1. RuAl2 (space group #139), arsenic-on-aluminum substitution, 1 in 18: DFT-PBEsol (remark: doubtful) substitution energy 1.22 eV
2. ScGa2Al3N6 (space group #156), neutral vacancy on the nitrogen sublattice (site 6 of 6), 36-atom cell, from the pure elements: DFT-HSE06 (remark: doubtful: it includes the strain energy of another functional's geometry) formation energy 4.78 eV
3. CrPd9Au2 (space group P4/mmm), Ag substituting for Au, 1 in 4: DFT-PBEsol (remark: not the ground state) density of states within about 0.4 eV of the Fermi level 1.199 states/eV per atom, spin polarisation near the Fermi level 20.58 %, net spin moment of the cell 5.828 μB, largest spin moment on one atom 2.675 μB
4. Sr2MgPd4Si3 (space group #115), lead-on-silicon substitution (4-fold site), 1 in 12: DFT-HSE06 substitution energy 0.01 eV
5. Sn2Si4GeC (space group Pm): N12 computed band gap 0.00 eV
6. Hf2RuGe2 (space group P4/mbm), neutral Ru vacancy, 30-atom cell, from the pure elements: mBEEF (remark: doubtful: it includes the strain energy of another functional's geometry) formation energy 2.53 eV
7. (11-20) CsFeGaF6 surface (space group #149), 5.4 Å film: r2SCAN+rVV10 (remark: doubtful: it includes the strain energy of another functional's geometry) surface energy 0.43 J/m2
8. (100) Nb2Cu surface (space group #129), 8.1 Å film: DFT-r2SCAN surface energy 2.37 J/m2
9. Ti4AuZnC2 (space group #187): DFT-PBEsol formation energy -0.65 eV/atom
10. (110) Hf4RhIn surface (space group #123), 6.8 Å film: DFT-PBEsol work function 4.13 eV
11. (110) VMo3 surface (space group #225), 4.4 Å film: r2SCAN+SOC density of states within about 0.2 eV of the Fermi level 1.182 states/eV per atom
12. (110) MgZrRhZn surface (space group #216), 4.5 Å film: DFT-PBEsol surface energy 1.51 J/m2
13. (110) Sc2HfGa surface (space group #123), 4.5 Å film: PET-MAD-S 1.6 (machine-learned potential) surface energy 1.24 J/m2
14. NaLiCa2In2F12 (space group #143): DFT-PBEsol volume 11.2 Å³/atom
15. Mg2Hf2Pt3 (space group #166), zirconium-on-hafnium substitution, 1 in 8: optB88-vdW density of states within about 0.4 eV of the Fermi level 0.460 states/eV per atom
16. Rb2NaAs (space group #194): DFT-r2SCAN lattice constant a 5.426 Å, lattice constant c 11.27 Å